{"formula": "(101) surface of anatase TiO₂, initially clean, following adsorption of 5.2 HCl nm⁻²", "case": "reaction HCl(g) → HCl(surface, split or whole), 1.16 nm² cell", "xc": "HSE06//r2SCAN+rVV10", "remark": "not checked against measurements", "mean energy change of the reaction on going from zero to this coverage [eV]": -0.97, "mean reaction energy between 3.4 nm⁻² and this coverage [eV]": -1.02}
{"formula": "amorphous In-Ga oxide (In:Ga = 2:1)", "case": "O atom (bonded to 2 In and 1 Ga; 3.03 Å from the defect) at an O vacancy (charge 0; the missing O was bonded to 2 In and 1 Ga; nearest metals In at 1.7 Å, In at 1.7 Å, Ga at 2.6 Å, Ga at 3.1 Å and Ga at 3.3 Å)", "xc": "LAK on r2SCAN geometries", "remark": "such values missed their lab check; a learned potential made the glass; it may ionize in a larger cell", "NQCC C_Q for ¹⁷O [MHz]": 4.94}
{"formula": "formation of Rh(C₂H₅)ClI(PF₃) from RhCl(PF₃) and CH₃CH₂I by gas-phase oxidative addition", "xc": "CCSD(T)//ωB97X-D3(BJ)", "remark": "the same calculation in ωB97M-V missed its lab check on activation energies; backside and radical paths weren't searched; its basis overbinds saddles with such heavy atoms, so the barrier is probably too low", "enthalpy of activation at 298 K (singlet pathway, from separated reactants) [kJ mol⁻¹]": -78.1}
{"formula": "an isolated pair of neutral Ga and W atoms", "case": "lowest electronic state found, relative to the separate atoms", "xc": "scalar-relativistic PBE0", "remark": "not checked against measurements", "pair potential V(r) at r = 0.8 Å [eV]": 453.4, "pair potential V(r) at r = 0.9 Å [eV]": 274.1}
{"formula": "gas-phase reaction Zr(OtBu)4 + HF → ZrF(OtBu)3 + tBuOH", "xc": "ωB97M-V//PBE0-D3(BJ)", "remark": "not checked against measurements", "298 K reaction enthalpy [kJ mol⁻¹]": -44.3, "ΔG_rxn at 298 K and 1 bar [kJ mol⁻¹]": -47, "ΔG_rxn at 500 K and 1 bar [kJ mol⁻¹]": -52, "ΔG_rxn at 700 K and 1 bar [kJ mol⁻¹]": -56}
{"formula": "vapor-phase SiCl₂ insertion into a bond of CuCl producing Cu(SiCl₃)", "xc": "r2SCAN-D4//ωB97X-D3(BJ)", "remark": "the same calculation in ωB97M-V missed its lab check on transition metals' reaction enthalpies", "ΔH_r(T = 298 K) [kJ mol⁻¹]": -206.6}
{"formula": "amorphous Al2O3 with 7.2 F per nm²", "case": "surface Al atom (bonded to F and 3 O; 1.6 Å below the adsorbate-free surface's top heavy atom) beside intact adsorbed ClF3, coverage 0.90 per nm²", "xc": "HSE06 ΔSCF on r2SCAN+rVV10 geometries", "remark": "its lab check passed, but had no case like this; one small patch, and a learned potential made the glass; the surface is metastable, as it has a lower form; partly dissociated, with a bond stretched by over 18%; a bond of the surface opens", "Al 2p3/2 CLS relative to the substrate component [eV]": -0.10}
{"formula": "gaseous ZnCl2(C2H4)", "case": "name: dichloro(ethylene)zinc", "xc": "PBE0-D3(BJ)//ωB97X-D3(BJ)", "remark": "not checked against measurements; DFT may falsely share the charge between the ion's pieces", "ionization energy (adiabatic, cation in loosely held pieces) [eV]": 9.68}
{"formula": "Gd-substituted Pbca ZrO₂ (antipolar orthorhombic), Gd/(all cations) = 6.25%, compensating O vacancy site fraction = 1.56%", "case": "clamped to the polar phase's (111) plane at -2% biaxial strain, in its own lowest orientation, one quasi-random Zr30Gd2O63 cell", "xc": "r2SCAN+rVV10", "remark": "not checked against measurements; 4f levels left out", "theoretical energy band gap (counting any defect levels) [eV]": 3.7}
{"formula": "N occupying the oxygen site in amorphous 4:1:1 In-Ga-Zn oxide", "case": "at an O site originally bonded to In at 2.04 Å, In at 2.09 Å, In at 2.12 Å", "xc": "DFT-HSE06", "remark": "a learned potential made the glass; not checked against measurements, and a related check on crystals missed; the RPA puts such levels lower in energy; one site in one model", "(+/−) defect level below the bottom of the conduction band [eV]": 0.33}
{"formula": "interstitial hydrogen in amorphous indium gallium zinc oxide (In:Ga:Zn = 1:4:1)", "case": "charge -1, with H bonded to In at 1.70 Å, and 2.52 Å from the nearest O", "xc": "DFT-r2SCAN", "remark": "a learned potential made the glass; this method's wavenumbers just missed their lab check", "ω_max of H (harmonic) [1/cm]": 1866, "net Bader charge of H [e]": -0.34}
{"formula": "the gas-phase dissociative ionization e⁻ + MoCl(OEt) → MoCl⁺ + OEt + 2 e⁻", "xc": "r2SCAN-D4//ωB97X-D3(BJ)", "remark": "not checked against measurements; a structure keeps a stray imaginary mode", "thermochemical threshold E_th(0 K) [eV]": 11.77}
{"formula": "vacant Si site near the interface between a SiO₂ overlayer and Si₀.₇₅Ge₀.₂₅(110) constrained to the in-plane lattice of Si", "case": "4.5 Å into the Si0.75Ge0.25 from interface 2, at a site bonded to 1 Ge + 3 Si", "xc": "DFT-HSE06", "remark": "one site in one model", "net spin polarization N↑ − N↓ in charge state +1 [μ_B]": 1, "shortest Si-Ge distance across the vacancy in charge state +1 [angstrom]": 2.83, "largest atomic Hirshfeld spin population, on Si, charge state +1 [μ_B]": 0.55}
{"formula": "the intrinsic stacking fault on (111) in a random fcc Ag0.917Zn0.083 alloy", "case": "without segregation", "xc": "RPBE on r2SCAN geometries", "remark": "the same calculation in r2SCAN missed its lab check", "fault energy γ [mJ/m²]": 8.1}
{"formula": "an extra Ru atom in amorphous Ti38B25N37", "case": "relaxed from the largest voids, mean over sites", "xc": "DFT-r2SCAN", "remark": "a learned potential made the glass", "q_Bader(Ru) at the energy minimum [e]": 0.02, "Ru Bader volume at the local minimum [Å³]": 16.1, "m_Ru at the local minimum [μ_B]": 0.0, "equilibrium distance between Ru and the closest atom [angstrom]": 2.07}
{"formula": "4H-SiC", "case": "complex formed by an O atom occupying a C lattice site and an O atom occupying a C lattice site, 4H polytype, charge -1, spin 1/2, on the hexagonal site of C and the hexagonal site of C, about C1 symmetry, nucleus: Si with 1 O at 1.67 Å, 2 C at 1.87 to 1.88 Å and 1 Si at 2.35 Å, 2.92 Å from the atom with the most spin", "xc": "DFT-HSE06", "Voronoi atomic spin population ρ [electrons]": 0.054, "local s-channel spin population (PAW-sphere projection) [electrons]": 0.004, "p-orbital spin population in the atom's PAW sphere [electrons]": 0.014, "d-projected spin magnetization within the atom's PAW sphere [electrons]": 0.004}